DFT results

Crystal  Symmetry  System  Method  Remark  Result  experimental value
α-quartz SiO2  P3221  Fe on Si's site, net spin 3 μB at charge +1 and 4 μB at charge 0  DD-r2SCAN  -  trap level E_t − E_v (0/+1) 2.25 eV; trap depth E_c − E_t (0/+1) 8.33 eV  -
perovskite SrTiO3 with 1 La for Sr and 1 Al for Ti in 4 formula units  -  lowest arrangement found, (001) film clamped to the lattice of SrMoO3, space group P1, pseudocubic axes a ≤ b  DFT (PBEsol)  the same calculation in r2SCAN+rVV10 missed its lab check; for one orientation of the dopants; the cell is polar, so this may be a frozen ferroelectric's response; r2SCAN+rVV10 missed a lab check of how strain shifts anatase's soft mode; omits the quantum motion that keeps real SrTiO3 non-polar  a-axis soft-mode frequency 118 cm-1; frequency of the b-polarised soft phonon 43 cm-1; polar soft-mode frequency ω_SM along c 132 cm-1; relative contribution of the soft mode to the lattice dielectric constant along a 0.19; relative weight of the soft mode in the phonon part of the permittivity (E ∥ b) 0.44; fractional soft-mode contribution to ε_ion along c 0.21  -
TaC/o-HfO2/TaC stack in short circuit ((001)-oriented Pca2_1 film, Ta-terminated (111) electrodes)  -  8 cation planes thick, rock-salt TaC strained to fit the film, abrupt single-domain model, polarization counted from cubic fluorite  r2SCAN+rVV10  not checked against measurements  ratio of the out-of-plane polarization in the middle of the film to that of the bulk 110 %  -
gas-phase dissociation Ir(hfac)(cod) → Ir(hfac) + cod  -  cod: 1,5-cyclooctadiene, hfac: hexafluoroacetylacetonato  B2GP-PLYP-D3(BJ)//ωB97X-D3(BJ)  not checked against measurements  0 K bond dissociation energy 5.51 eV  -
pseudomorphic rhodium on aluminum (100)  -  3 monolayers  r2SCAN+rVV10  -  work function (WF) 4.84 eV; d_min between first-ML atoms and substrate Al 2.51 Å; layer-resolved Hirshfeld spin moment per atom of the top layer, absolute value 1.05 μ_B; d-band centre of the outermost atomic layer, referenced to the Fermi energy -1.71 eV  -
β-Si3N4  -  Re incorporated on the Si sublattice, net spin 1 μB at charge -4 and 2 μB at charge -5, in a metastable form at charge -4  DFT (r2SCAN)  one charge is never the lowest (negative U); a lower electronic state was found; an unsure charge correction; such energies were too low in their lab check  vertical photoluminescence energy for electron capture at charge -4 0.49 eV; Franck-Condon photoionization energy for electron release from charge -5 1.74 eV; vertical emission energy for recombination of a valence band hole with the defect in charge state -5 3.25 eV; Franck-Condon photoionization energy for hole release from charge -4 4.50 eV  -
the gas-phase reaction CH3C(CH2)NC(CH3)NCCH2 → CH3C(CH2)NCCH2 + CH2CNH  -  -  rev-vdW-DF2//PBE0-D3(BJ)  the same calculation in ωB97M-V missed its lab check on main-group barriers  activation enthalpy at 298 K (one step) 207.5 kJ/mol  -
hydroxylated monoclinic HfO2(-111) surface (2.3 terminal OH/nm², 2.3 bridging OH/nm²)  -  surface Hf atom (bonded to 6 O, and to Cl of the adsorbate; 1.5 Å below the adsorbate-free surface's top heavy atom) beside reacted HCl (split into Cl (on Hf) and H (on O)), coverage 0.76 per nm²  r2SCAN ΔSCF on r2SCAN+rVV10 geometries  its lab check passed, but had no case like this; its calibration, in a metal, may not carry over; other products may be lower; less sure for a transition metal in a compound  E_B(Hf 4f7/2) (adsorbate-free surface E_vac = 0, calibrated to one experimental line) 21.41 eV  -
Cu2Sb  P4/nmm  -  DFT (PBEsol)  not checked against measurements  spin-summed Fermi surface area 27.5 Å⁻²; Fermi velocity averaged over the Fermi surface 9.84 ×10⁵ m/s; g(E_F), electronic density of states per atom at the Fermi level 0.290 states/(eV atom)  -
Ge (Fd-3m) with Si on 3.12% of the Ge sites (1.4×10²¹ cm⁻³)  -  periodic array of neutral dopants, at the undoped r2SCAN lattice  DFT (r2SCAN)  -  average relative lattice constant change expected on relaxing the supercell -0.147 %; fractional lattice constant change divided by dopant number density -1.07 Å³  -
ZrO2:Er (Pca2₁, 6.25% cation-site substitution, 1.56% of O sites vacant for charge balance)  -  stress-free, one quasi-random Zr30Er2O63 cell, lowest unconstrained path found for polarization reversal in 32 formula units  r2SCAN+rVV10  4f levels left out  V/N_cation at the transition state 34.19 Å³; computed band-gap energy (at the transition state) 4.15 eV  -
P in place of one Ta atom 1.3 Å below the Al-terminated Al3Ta(110) surface  -  P relaxes off the site  r2SCAN+rVV10 on rescaled rev-vdW-DF2 geometries  the same calculation in rev-vdW-DF2 missed its lab check on pure metals  substitution energy of P for Ta (P referenced to gas-phase PH3 minus 3/2 H2, Ta to solid Ta) 2.07 eV; impurity segregation energy, E(this site) − E(same site type 4.0 Å deep) -0.24 eV  -
dissociative electron attachment to gas-phase NbO2Br yielding O⁻ and NbOBr  -  -  CCSD(T)//ωB97X-D3(BJ)  not checked against measurements; some of this molecule's thresholds have a large triples correction  thermodynamic energy threshold E_thr at 0 K 5.48 eV  -
gas-phase dissociative electron attachment e⁻ + Sb(vinyl)3 → Sb(vinyl)2⁻ + C2H3  -  -  r2SCAN-D4//ωB97X-D3(BJ)  not checked against measurements  thermodynamic energy threshold E_thr at 0 K 1.06 eV  -
organosilicate glass (SiCOH) with two methyl groups to three Si (modelled as Si27C18O45H54)  -  one Xe atom, at one cell's lowest site, centred 3.21 Å from the nearest atom of the undisturbed glass, closest contact Xe to H 3.30 Å, at rest  r2SCAN+rVV10  the glass is a bond-switching model  ω_harm of the guest (highest mode, fixed host) 30 cm-1; 2nd highest harmonic normal-mode frequency of the gas species with the glass network fixed 30 cm-1; 3rd highest harmonic frequency of the guest (host atoms fixed) 20 cm-1  -
InGaZnO4 quenched into the amorphous state at 3 K ps⁻¹  -  Ga atom (bonded to 4 O; to 5 O without the defect; 2.75 Å from the defect) at an O vacancy holding one H (charge -1; as H on metal; the missing O was bonded to 1 In, 1 Ga and 2 Zn; nearest metals Ga at 1.2 Å, Ga at 1.7 Å, Ga at 2.8 Å, Zn at 3.0 Å and In at 3.3 Å)  LAK on r2SCAN geometries  such values missed their lab check; a learned potential made the glass; it may ionize in a larger cell; metals trap two of the electrons, and in HSE06 such forms are almost never as stable as charge +1  C_Q(⁷¹Ga) 14.2 MHz  -
SiOC(CH3)(CHC(CH3)(O)) adsorbate on the Si-terminated (111) surface of CoSi2  -  -  rev-vdW-DF2  -  net atoms-in-molecules (AIM) charge of the adsorbate -0.16 e; ΔWF on adsorption, 1.12 nm² per adsorbate -1.37 eV; top harmonic vibrational frequency of the adsorbed species 3101 cm-1  -
amorphous multicomponent oxide with In, Ga and Zn cations in a mole ratio of 1:1:4  -  O atom (neighbours Ga at 1.82 Å (which has 3 O), Ga at 1.89 Å (4 O), Zn at 2.03 Å (5 O); 2.74 Å from the defect) at an O vacancy (charge +1; the missing O was bonded to 1 In, 1 Ga and 1 Zn; nearest metals Ga at 1.7 Å, In at 2.1 Å, Zn at 2.4 Å, In at 3.5 Å and In at 3.5 Å)  DFT (r2SCAN)  not checked against measurements; a learned potential made the glass; it may ionize in a larger cell; this form is never the stable one in HSE06  A_iso(¹⁷O) -94.0 MHz; smallest-magnitude principal value of the ¹⁷O hyperfine tensor -84.0 MHz; ¹⁷O HFC tensor principal value of intermediate magnitude -84.0 MHz; principal value of A(¹⁷O) with the largest magnitude -116 MHz  -
the gas-phase ligand exchange ZrF4 + AlH(CH3)2 → ZrHF3 + Al(CH3)2F  -  -  PW6B95-D3(BJ)//ωB97X-D3(BJ)  not checked against measurements  enthalpy of reaction at 298 K 23.7 kJ/mol  -
6L MoSe2 (AbA/BcB/AbA/BcB/AbA/BcB)  -  sites lettered from the bottom, anions in capitals  optB86b-vdW  not checked against measurements  computed band-gap energy 0.92 eV  -
isolated Mo adatom on Ta(110) with 25% Ni in the top layer  -  -  RPBE  not checked against measurements; the added element's arrangement is assumed  adatom migration barrier for hopping in the most favorable direction 1.430 eV; barrier for replacement of a surface-layer atom by the adatom (exchange process) 0.334 eV  -
Pd  Fm-3m, No. 225  1/2[1-10](111) slip  PBEsol on r2SCAN geometries  not checked against measurements  unstable stacking fault energy γ_usf with in-plane relaxation also allowed 253 mJ/m²  -
gas-phase reaction HI → H + I  -  -  r2SCAN-D4//PBE0-D3(BJ)  not checked against measurements  reaction enthalpy at 298 K 289.4 kJ/mol  -
layered hexagonal (held flat) AlN with Mg on 25% of the cation sites and Ti on 25% of the cation sites  -  stress-free, one quasi-random Al24Mg12Ti12N48 cell  r2SCAN+rVV10  not checked against measurements  energy above the wurtzite phase 13.0 meV per formula unit  -
4H-SiC  -  defect pair of B incorporated on the C sublattice and O incorporated on the C sublattice, 4H polytype, charge -1, on the C site with 4 Si at 1.89 Å, atom: Si with 2 C at 1.88 to 1.89 Å and 1 B at 1.99 Å, 2.0 Å from the defect  r2SCAN ΔSCF  such values missed their lab check; the frozen core may make Si's shifts 10 to 20% too large  silicon 2p core-electron binding energy minus its value at the same site in the defect-free lattice -1.63 eV; Si 2p XPS chemical shift vs. the mean of all silicon sites in the defect-free crystal -1.61 eV; initial-state component of the silicon 2p XPS chemical shift, referenced to the same crystallographic site in the defect-free host -1.11 eV; final-state contribution to the Si 2p core-level shift relative to the same site in the perfect crystal -0.52 eV  -
clean (110) face of TiO2 in the rutile structure  -  Cl atom (in ClMoO2; bonded to Mo, and to Ti of the surface) of the adsorbed product of the step MoO2Cl2 → MoO2Cl* + Cl*, coverage 0.87 per nm²  HSE06 ΔSCF on r2SCAN+rVV10 geometries  not checked against measurements; the product may have lower forms  Cl 2p3/2 binding energy shift relative to Cl bonded to Mo in gas-phase MoO2Cl2 -2.03 eV  -
w-AlN  -  interstitial O atom, in the lowest form on its migration path  hybrid DFT (HSE06)  not checked against measurements  defect relaxation volume in charge state -2 at E_F = E_VBM 10.9 Å³; defect relaxation volume in charge state -2 at E_F = E_CBM -3.1 Å³  -
the aqueous equilibrium [Cu(NH3)5]²⁺ + NH3 ⇌ [Cu(NH3)6]²⁺  -  -  PBE0-D3(BJ)/SMD//B3LYP-D4 with 12 explicit outer waters  the same calculation in ωB97M-V/SMD missed its lab check; the method's mean absolute error on like measurements is 2.2 log units  log10 K_assoc at T = 25 °C -3.2  -
zincblende Si0.5Ge0.5  -  Cd incorporated on the Si sublattice, an ordered alloy, net spin 1 μB at charge -1 and 0 μB at charge -2  DD-r2SCAN  from an extrapolated curve; such barriers missed their lab check, and real ones can be far lower  electron capture barrier E_b (classical, CCD, initial charge state q = -1) 0.28 eV  -
CoSi  P213, No. 198  (210) facet, outer planes as cut: CoSi/Co/Si/CoSi at depths of 0.0/0.2/0.3/0.4 Å  rev-vdW-DF2  not checked against measurements  WF 5.04 eV  CoSi (P213): work function = 4.87 eV (polycrystal)
ZrI4 adsorbed on Si-terminated ZrSi2(021) (axes c < a < b)  -  -  optB88-vdW//rev-vdW-DF2  the same calculation in rev-vdW-DF2 missed its lab check; some starts fell apart, so it may be short-lived  adsorption energy E_ads (negative = bound) -2.26 eV; E_f [reference phases: Zr(s), HI(g), H2(g)] -7.60 eV  -
HF2⁻-induced Si–N bond breaking in water at the Si(OH)-NH vertex of a Si4(NH)6 cage that represents silicon nitride and carries H at its remaining vertices  -  3 further explicit waters, etchant at 1 mol/L, an alternative to the lowest path found, associative path  ωB97M-V/SMD//B3LYP-D4  this method missed its lab check; ωB97M-V's Si-N barriers are far below those from measured etch rates  ΔG‡ at 25 °C (maximum rise in G from the reactants or any prior minimum) 39.5 kJ/mol  -